Calculated properties

rhombohedral ruthenium germanide Ru3Ge4 (space group R-3m)
functional: PBEsol
ΔE_f: -0.05 eV per atom

rhombohedral TaMo2Ni intermetallic (space group R-3m)
functional: PET-OMat-S (machine-learned potential)
ΔE_f: 0.29 eV per atom

trigonal Bi2Sb4SeTe8 (space group P3m1)
functional: r2SCAN+D3(BJ)
ΔE_f: -0.18 eV per atom

tetragonal Co4AuSn5 intermetallic (space group P4/mmm)
functional: SevenNet-l3i5 (machine-learned potential)
ΔE_f: 0.10 eV per atom

AgCuBi (space group I4/mmm)
functional: MS-PBEl
ΔE_f: 0.10 eV per atom

Sc2In2SeS5 (space group Cm)
functional: PET-OMat-S+D3(BJ) (machine-learned potential)
ΔE_f: -1.27 eV per atom

orthorhombic Hg2GeSiAs4 (space group Fmm2)
functional: HSE06
remark: doubtful: it includes the strain energy of another functional's geometry
ΔE_f: 0.02 eV per atom

tetragonal niobium germanide Nb2Ge (space group I4/mmm)
functional: PBEsol
ΔE_f: -0.32 eV per atom

Hf5MoC6 (space group C2/m)
functional: r2SCAN
ΔE_f: -0.98 eV per atom

Cu3TlS6 (space group Cmmm)
functional: r2SCAN
ΔE_f: 0.00 eV per atom

tetragonal strontium cobalt oxide SrCo3O4 (space group P4/mmm)
functional: PBEsol
remark: doubtful
ΔE_f: -1.25 eV per atom

hexagonal ruthenium germanide Ru3Ge (space group P6_3/mmc)
functional: MACE-MPA-0 (machine-learned potential)
ΔE_f: 0.05 eV per atom

orthorhombic HfCuGa intermetallic (space group Pnma)
functional: SevenNet-0 (machine-learned potential)
ΔE_f: -0.41 eV per atom

tetragonal PtNiAl2 intermetallic (space group P4/mmm)
functional: RPA@r2SCAN
ΔE_f: -0.78 eV per atom

orthorhombic CdPb3SSe3 (space group Imm2), Imm2 ordering, 50% unlike pairs
functional: SevenNet-l3i5 (machine-learned potential)
ΔE_f: -0.53 eV per atom

trigonal Ga4B2P5Sb (space group P3m1)
functional: PET-OMat-S (machine-learned potential)
ΔE_f: -0.08 eV per atom

triclinic silver gold gallium selenide AgAuGa2Se8 (space group P-1)
functional: PBEsol
ΔE_f: -0.17 eV per atom

monoclinic Na2CdSiSeS3 (space group P2)
functional: HSE06
ΔE_f: -0.95 eV per atom

trigonal Cu5Rh7 intermetallic (space group P3m1)
functional: PBEsol
ΔE_f: 0.07 eV per atom

rhombohedral thallium copper bismuth chloride TlCu2BiCl6 (space group R-3)
functional: SevenNet-0 (machine-learned potential)
ΔE_f: -0.86 eV per atom

Y2CoCu (space group P4/mmm)
functional: rSCAN
remark: not the ground state; doubtful: it includes the strain energy of another functional's geometry
ΔE_f: -0.20 eV per atom

ZrSnPt2Se8 (space group P1)
functional: r2SCAN+rVV10
ΔE_f: -0.70 eV per atom

NaInGeS4 (space group I-4)
functional: PBEsol
ΔE_f: -0.65 eV per atom

tetragonal RuNiCuAl intermetallic (space group P4mm)
functional: r2SCAN+rVV10
remark: doubtful: it includes the strain energy of another functional's geometry
ΔE_f: -0.08 eV per atom